First-principles data

oxygen vacancy in 1:3:2 amorphous In-Ga-Zn oxide (In:Ga:Zn cation ratio) | HISS + transition-state theory with r2SCAN prefactors (remark: a learned potential made the glass; not checked against measurements) | sample-to-sample standard deviation of the diffusion activation energy, charge +2, 100–400 °C: 0.28 eV
H interstitial in 1:3:6 (In:Ga:Zn) amorphous In-Ga-Zn oxide | HSE06 (relaxed in HSE06) + transition-state theory with r2SCAN prefactors (remark: a learned potential made the glass; the activation energy is too high, to judge by measurements) | sample-to-sample standard deviation of the diffusion activation energy, charge +1, 100–400 °C: 0.12 eV
H interstitial in 3:1:2 (In:Ga:Zn) amorphous In-Ga-Zn oxide | HSE06 + transition-state theory with r2SCAN prefactors (remark: a learned potential made the glass; the activation energy is too high, to judge by measurements) | sample-to-sample standard deviation of the diffusion activation energy, charge +1, 100–400 °C: 0.21 eV
missing oxygen atom in amorphous In-Ga oxide with an In-to-Ga atomic ratio of 2:1 | DD-PBE0 + transition-state theory with r2SCAN prefactors (remark: a learned potential made the glass; not checked against measurements) | sample-to-sample standard deviation of the diffusion activation energy, charge +2, 100–400 °C: 0.17 eV
an O vacancy in amorphous In-Ga-Zn oxide (In:Ga:Zn = 2:3:1) | DD-PBE0 + transition-state theory with r2SCAN prefactors (remark: a learned potential made the glass; not checked against measurements) | sample-to-sample standard deviation of the diffusion activation energy, charge +2, 100–400 °C: 0.30 eV
V_O in a-InGaZnO4 | r2SCAN + transition-state theory (remark: a learned potential made the glass; not checked against measurements) | sample-to-sample standard deviation of the diffusion activation energy, charge +2, 100–400 °C: 0.14 eV
H interstitial in an amorphous In-Zn mixed oxide (In:Zn = 1:5 by moles of metal) | HSE06 (relaxed in HSE06) + transition-state theory with r2SCAN prefactors (remark: a learned potential made the glass; the activation energy is too high, to judge by measurements) | sample-to-sample standard deviation of the diffusion activation energy, charge +1, 100–400 °C: 0.14 eV
interstitial H in amorphous In-Ga-Zn oxide (In:Ga:Zn = 3:2:1) | r2SCAN + transition-state theory (remark: a learned potential made the glass; the activation energy is too high, to judge by measurements) | sample-to-sample standard deviation of the diffusion activation energy, charge +1, 100–400 °C: 0.17 eV
H interstitial in an amorphous Ga-Zn mixed oxide (Ga:Zn = 1:1 by moles of metal) | HSE06 + transition-state theory with r2SCAN prefactors (remark: a learned potential made the glass; the activation energy is too high, to judge by measurements) | sample-to-sample standard deviation of the diffusion activation energy, charge +1, 100–400 °C: 0.13 eV
interstitial H in amorphous In-Zn oxide (In:Zn = 1:3) | HISS + transition-state theory with r2SCAN prefactors (remark: a learned potential made the glass; the activation energy is too high, to judge by measurements) | sample-to-sample standard deviation of the diffusion activation energy, charge +1, 100–400 °C: 0.17 eV
H interstitial in 4:1:1 (In:Ga:Zn) amorphous In-Ga-Zn oxide | HISS + transition-state theory with r2SCAN prefactors (remark: a learned potential made the glass; the activation energy is too high, to judge by measurements) | sample-to-sample standard deviation of the diffusion activation energy, charge +1, 100–400 °C: 0.29 eV
oxygen vacancy in 2:1:1 amorphous In-Ga-Zn oxide (In:Ga:Zn cation ratio) | r2SCAN + transition-state theory (remark: a learned potential made the glass; not checked against measurements) | sample-to-sample standard deviation of the diffusion activation energy, charge +2, 100–400 °C: 0.19 eV
an O vacancy in amorphous In-Ga-Zn oxide (In:Ga:Zn = 1:1:4) | HSE06 (relaxed in HSE06) + transition-state theory with r2SCAN prefactors (remark: a learned potential made the glass; not checked against measurements) | sample-to-sample standard deviation of the diffusion activation energy, charge +2, 100–400 °C: 0.14 eV
oxygen vacancy in 3:1:1 amorphous In-Ga-Zn oxide (In:Ga:Zn cation ratio) | HISS + transition-state theory with r2SCAN prefactors (remark: a learned potential made the glass; not checked against measurements) | sample-to-sample standard deviation of the diffusion activation energy, charge +2, 100–400 °C: 0.33 eV
H_i in a-Ga2O3 | DD-PBE0 + transition-state theory with r2SCAN prefactors (remark: a learned potential made the glass; the activation energy is too high, to judge by measurements) | sample-to-sample standard deviation of the diffusion activation energy, charge +1, 100–400 °C: 0.16 eV
missing oxygen atom in amorphous In-Zn oxide with an In-to-Zn atomic ratio of 5:1 | DD-PBE0 + transition-state theory with r2SCAN prefactors (remark: a learned potential made the glass; not checked against measurements) | sample-to-sample standard deviation of the diffusion activation energy, charge +2, 100–400 °C: 0.19 eV
oxygen vacancy in 1:2:1 amorphous In-Ga-Zn oxide (In:Ga:Zn cation ratio) | DD-PBE0 + transition-state theory with r2SCAN prefactors (remark: a learned potential made the glass; not checked against measurements) | sample-to-sample standard deviation of the diffusion activation energy, charge +2, 100–400 °C: 0.26 eV
H interstitial in an amorphous Ga-Zn mixed oxide (Ga:Zn = 1:5 by moles of metal) | HSE06 (relaxed in HSE06) + transition-state theory with r2SCAN prefactors (remark: a learned potential made the glass; the activation energy is too high, to judge by measurements) | sample-to-sample standard deviation of the diffusion activation energy, charge +1, 100–400 °C: 0.18 eV
H interstitial in an amorphous In-Zn mixed oxide (In:Zn = 1:1 by moles of metal) | HISS + transition-state theory with r2SCAN prefactors (remark: a learned potential made the glass; the activation energy is too high, to judge by measurements) | sample-to-sample standard deviation of the diffusion activation energy, charge +1, 100–400 °C: 0.08 eV
H interstitial in an amorphous In-Zn mixed oxide (In:Zn = 1:2 by moles of metal) | r2SCAN + transition-state theory (remark: a learned potential made the glass; the activation energy is too high, to judge by measurements) | sample-to-sample standard deviation of the diffusion activation energy, charge +1, 100–400 °C: 0.14 eV
H interstitial in an amorphous Ga-Zn mixed oxide (Ga:Zn = 5:1 by moles of metal) | HSE06 + transition-state theory with r2SCAN prefactors (remark: a learned potential made the glass; the activation energy is too high, to judge by measurements) | sample-to-sample standard deviation of the diffusion activation energy, charge +1, 100–400 °C: 0.31 eV